Calculated properties

[a collision-limit estimate on r2SCAN-D4//PBE0-D3(BJ) with Lindemann falloff] gas-phase reaction PhMe → cyclo[C(CH2)CHCHCHCHCH] + H (remark: not checked against measurements): log10(k_max / s⁻¹) at 300 °C in 100 Pa N₂, with k_max an upper bound on the rate constant = -15.9
[a collision-limit estimate on r2SCAN-D4//PBE0-D3(BJ) with Lindemann falloff] gas-phase reaction CH3NHCH2CH2N(CH3)CH3 → CH3N(CH2)CH3 + CH3NHCH2 (remark: not checked against measurements): log10(k_max / s⁻¹) at 300 °C in 100 Pa N₂, with k_max an upper bound on the rate constant = -3.5
[a collision-limit estimate on PBE0-D3(BJ) with Lindemann falloff] gas-phase reaction Al(dmap)(CH3)2 → Al(CH3NCH2CH(CH3)O)(CH3)2 + CH3, dmap: 1-dimethylamino-2-propoxide (remark: not checked against measurements): log10(k_max / s⁻¹) at 300 °C in 100 Pa N₂, with k_max an upper bound on the rate constant = -8.5
[a collision-limit estimate on r2SCAN-D4//PBE0-D3(BJ) with Lindemann falloff] gas-phase reaction Ti(CH3CH(CH3)O)4 → Ti(CH3CH(CH3)O)3 + CH3CH(CH3)O (remark: not checked against measurements): log10(k_max / s⁻¹) at 300 °C in 100 Pa N₂, with k_max an upper bound on the rate constant = -14.9
[a collision-limit estimate on ωB97M(2)//PBE0-D3(BJ) with Lindemann falloff] the gas-phase reaction CF3CHCHC(CF3)O → CF2CHCHC(CF3)O + F (remark: not checked against measurements): log10(k_max / s⁻¹) at 300 °C in 100 Pa N₂, with k_max an upper bound on the rate constant = -22.5
[a collision-limit estimate on ωB97M(2)//PBE0-D3(BJ) with Lindemann falloff] gas-phase reaction SiH2Cl2 → SiH2Cl + Cl (remark: not checked against measurements): log10(k_max / s⁻¹) at 300 °C in 100 Pa N₂, with k_max an upper bound on the rate constant = -26.9
[a collision-limit estimate on ωB97M(2)//PBE0-D3(BJ) with Lindemann falloff] gas-phase reaction CH3NCNCH3 → CH3NCN + CH3 (remark: not checked against measurements): log10(k_max / s⁻¹) at 300 °C in 100 Pa N₂, with k_max an upper bound on the rate constant = -8.5
[a collision-limit estimate on r2SCAN-D4//PBE0-D3(BJ) with Lindemann falloff] gas-phase reaction cyclo[C(C(CH2)(CH3))CHCHC(CH3)CHCH] → cyclo[C(C(CH2)(CH3))CHCHC(CH2)CHCH] + H (remark: not checked against measurements): log10(k_max / s⁻¹) at 300 °C in 100 Pa N₂, with k_max an upper bound on the rate constant = -15.4
[a collision-limit estimate on ωB97M-V//PBE0-D3(BJ) with Lindemann falloff] gas-phase reaction Al(CH3CH(CH2)CH3)2(MeCp) → Al(CH3CH(CH2)CH3)(CH3CHCH2)(MeCp) + CH3 (remark: not checked against measurements): log10(k_max / s⁻¹) at 300 °C in 100 Pa N₂, with k_max an upper bound on the rate constant = -11.6
[a collision-limit estimate on r2SCAN-D4//PBE0-D3(BJ) with Lindemann falloff] the gas-phase reaction Ni(CO)4 → Ni(CO)3 + CO (remark: not checked against measurements): log10(k_max / s⁻¹) at 300 °C in 100 Pa N₂, with k_max an upper bound on the rate constant = 3.6
[a collision-limit estimate on r2SCAN-D4//PBE0-D3(BJ) with Lindemann falloff] gas-phase reaction Al(CH3CH(CH2)CH3)2(hfac) → Al(CH3CH(CH2)CH3)(hfac) + CH3CH(CH2)CH3, hfac: hexafluoroacetylacetonate (remark: not checked against measurements): log10(k_max / s⁻¹) at 300 °C in 100 Pa N₂, with k_max an upper bound on the rate constant = 1.6
[a collision-limit estimate on ωB97M(2)//PBE0-D3(BJ) with Lindemann falloff] gas-phase reaction MoOCl2 → MoCl2 + O (remark: not checked against measurements): log10(k_max / s⁻¹) at 300 °C in 100 Pa N₂, with k_max an upper bound on the rate constant = -46.6
[a collision-limit estimate on PBE0-D3(BJ) with Lindemann falloff] gas-phase reaction MoOF3 → MoOF2 + F (remark: not checked against measurements): log10(k_max / s⁻¹) at 300 °C in 100 Pa N₂, with k_max an upper bound on the rate constant = -24.1
[a collision-limit estimate on ωB97M-V//PBE0-D3(BJ) with Lindemann falloff] gas-phase reaction MoO2Cl2 → MoOCl2 + O (remark: not checked against measurements; unsure, as CCSD(T) disagrees): log10(k_max / s⁻¹) at 300 °C in 100 Pa N₂, with k_max an upper bound on the rate constant = -33.8
[a collision-limit estimate on ωB97M(2)//PBE0-D3(BJ) with Lindemann falloff] gas-phase reaction CH3N(CH3)CHCH2 → CH3N(CH2)CHCH2 + H (remark: not checked against measurements): log10(k_max / s⁻¹) at 300 °C in 100 Pa N₂, with k_max an upper bound on the rate constant = -17.8
[a collision-limit estimate on r2SCAN-D4//PBE0-D3(BJ) with Lindemann falloff] the gas-phase reaction MoOBr4 → MoOBr3 + Br (remark: not checked against measurements): log10(k_max / s⁻¹) at 300 °C in 100 Pa N₂, with k_max an upper bound on the rate constant = 0.7